When Mn2VS4 (space group P-1) is calculated with DFT-r2SCAN, the compression modulus is 67 GPa.
When Ag2ZnAl (space group Pmm2) is calculated with DFT-r2SCAN, the absolute value of the nuclear quadrupole coupling constant of aluminum is 5.47 MHz and the Al NQR frequency ν_NQR (highest line) is 1.64 MHz.
We ran r²SCAN+rVV10 on BaPtSb (space group P-6m2) and found that its plasma energy ħω_p is 4.37 eV, its root-mean-square Fermi velocity is 6.04 ×10⁵ m/s, its figure of merit ρ0λ is 17.9 ×10⁻¹⁶ Ω m², its plasma frequency along the direction where it is lowest is 1.66 eV, its maximum plasma frequency is 5.23 eV and its product of resistivity and electron mean free path along the most favourable axis is 13.2 ×10⁻¹⁶ Ω m².
We ran r²SCAN+U on MnTaO5 (space group Pnma) and found that its average QTAIM charge of Mn is 2.08 e, its average QTAIM charge of Ta is 3.08 e and its average QTAIM charge of O is -1.03 e.
When RbK2RhCl6 (space group Pmmn) is calculated with r²SCAN+rVV10, the V/N is 30.9 Å³ per atom.
When Rb2SnSeS2 (space group C2/m) is calculated with r²SCAN+rVV10 shifted to the HSE06 gap, the nb(589 nm) is 2.01, the principal refractive index at 589 nm (49° from a) is 2.11 and the refractive index (589 nm, 13° from c) is 2.21.
When BaAg3In2 (space group Cmcm) is calculated with DFT-r2SCAN, the formation energy is -0.28 eV/atom.
When Sr2MgCu4Sn3 (space group P-4m2) is calculated with DFT-r2SCAN, the ε2 at 3 eV excluding the intraband (Drude) term is 8.8 and the ε2 at 5 eV excluding the intraband (Drude) term is 5.3.
When Mg2HfS4 (space group P4122) is calculated with DFT-r2SCAN, the convex hull distance ΔE_hull is 17 meV atom⁻¹, the cohesive energy (E_coh) is 4.80 eV/atom, the density is 3.93 g/cm3 and the formation energy with SOC is -1.714 eV/atom.
When C18H32O22Y2 (space group P-1) is calculated with r²SCAN+rVV10, the average QTAIM charge of Y is 2.36 e, the average QTAIM charge of H is 0.43 e, the average QTAIM charge of C is 0.54 e and the average QTAIM charge of O is -1.28 e.
We ran DFT-r2SCAN on Ti2NbMo (space group C2/m) and found that its resistivity–mean free path product along the worst axis is 14.8 ×10⁻¹⁶ Ω m².
We ran DFT-r2SCAN on YScIn2O6 (space group R3) and found that its pressure coefficient of the band gap dE_g/dP is 38.7 meV/GPa, its calculated bandgap volume deformation potential αV is -6.45 eV, its calculated logarithmic volume derivative of the minimum direct bandgap is -6.58 eV and its inverse volume compressibility is 167 GPa.